Simulation summary

formula, theory, remark, result
oxygen vacancy (V_O) in amorphous indium gallium zinc oxide with In:Ga:Zn = 1:1:2, HISS, "a learned potential made the glass; leaves out levels buried in the valence band; some of its traps are shallow in r2SCAN, and may ionise in a larger cell", standard deviation over sites of the filled Kohn-Sham defect level (charge 0) 0.40 eV
interstitial H in amorphous In-Ga-Zn-O with an In:Ga:Zn atomic ratio of 5:1:3, HSE06 (relaxed in HSE06), "a learned potential made the glass; not checked against measurements; leaves out levels buried in the valence band; some of its traps are shallow in r2SCAN, and may ionise in a larger cell", "standard deviation over sites of the filled Kohn-Sham defect level (charge -1, as a hydroxyl beside two trapped electrons) 0.24 eV"
H_O in a-InZnO (In:Zn = 1:5), r2SCAN, "a learned potential made the glass; not checked against measurements; leaves out levels buried in the valence band; some of its traps are shallow in r2SCAN, and may ionise in a larger cell", standard deviation over sites of the filled Kohn-Sham defect level (charge -1) 0.26 eV
O-site vacancy in 1:1 In:Zn amorphous oxide (cation atomic ratio), DD-PBE0, "a learned potential made the glass; may be too deep; leaves out levels buried in the valence band; some of its traps are shallow in r2SCAN, and may ionise in a larger cell", standard deviation over sites of the filled Kohn-Sham defect level (charge 0) 0.39 eV
H_O in a-InGaO (In:Ga = 1:2), HISS, "a learned potential made the glass; not checked against measurements; leaves out levels buried in the valence band; some of its traps are shallow in r2SCAN, and may ionise in a larger cell", standard deviation over sites of the filled Kohn-Sham defect level (charge -1) 0.34 eV
an O vacancy in amorphous InGaZnO4 of low density (5.24 g/cm³), HISS, a learned potential made the glass; leaves out levels buried in the valence band, standard deviation over sites of the filled Kohn-Sham defect level (charge 0) 0.29 eV
hydrogen interstitial (H_i) in amorphous Ga-Zn oxide with Ga:Zn = 1:2, HSE06 (relaxed in HSE06), "a learned potential made the glass; not checked against measurements; leaves out levels buried in the valence band; some of its traps are shallow in r2SCAN, and may ionise in a larger cell", "standard deviation over sites of the filled Kohn-Sham defect level (charge -1, as a hydroxyl beside two trapped electrons) 0.37 eV"
missing oxygen atom in the amorphous Ga2O3 network, DD-PBE0, a learned potential made the glass; may be too deep; leaves out levels buried in the valence band, standard deviation over sites of the filled Kohn-Sham defect level (charge 0) 0.39 eV
interstitial H in amorphous In-Ga oxide (In:Ga = 3:1), DD-PBE0, "a learned potential made the glass; not checked against measurements; leaves out levels buried in the valence band; some of its traps are shallow in r2SCAN, and may ionise in a larger cell", "standard deviation over sites of the filled Kohn-Sham defect level (charge -1, as a hydroxyl beside two trapped electrons) 0.39 eV"
an O vacancy in amorphous Ga-Zn oxide (Ga:Zn = 2:1), HSE06, a learned potential made the glass; probably too shallow; leaves out levels buried in the valence band, standard deviation over sites of the filled Kohn-Sham defect level (charge 0) 0.37 eV
"O vacancy filled by one H in amorphous In-Ga-Zn oxide, In:Ga:Zn atomic ratio 1:1:4", DD-PBE0, "a learned potential made the glass; not checked against measurements; leaves out levels buried in the valence band; some of its traps are shallow in r2SCAN, and may ionise in a larger cell", standard deviation over sites of the filled Kohn-Sham defect level (charge -1) 0.45 eV
hydrogen interstitial (H_i) in amorphous Ga-Zn oxide with Ga:Zn = 5:1, r2SCAN, "a learned potential made the glass; not checked against measurements; leaves out levels buried in the valence band; some of its traps are shallow in r2SCAN, and may ionise in a larger cell", "standard deviation over sites of the filled Kohn-Sham defect level (charge -1, as a hydroxyl beside two trapped electrons) 0.44 eV"